{"compound": "a-C37H6Si57 (2.329 g/cc)", "method": "r2SCAN+rVV10", "remark": "a learned potential made the glass", "Young's modulus of elasticity [GPa]": 160.471, "average bond length [Å]": 2.022, "E_form [eV per atom]": 0.250, "hydrostatic stress (compression positive) [GPa]": -7.096}
{"compound": "a-PbO-Al2O3-La2O3-TeO2 (molar ratio 22.4:8.8:8.8:60)", "method": "r2SCAN+rVV10", "remark": "a learned potential made the glass", "optical relative permittivity ε_opt": 4.19, "static dielectric constant (electronic + ionic)": 19.1}
{"compound": "a-Se53As36Ge11", "method": "r2SCAN with HSE06's shift", "remark": "a learned potential made the glass", "refractive index n at λ = 1550 nm": 2.838}
{"compound": "a-ZrO2-SiO2 (molar ratio 59:41)", "method": "r2SCAN+rVV10", "remark": "a learned potential made the glass; this method failed its lab check; its conductivities tend to be low", "thermal conductivity at 600 K from Allen-Feldman theory [W/mK]": 0.960}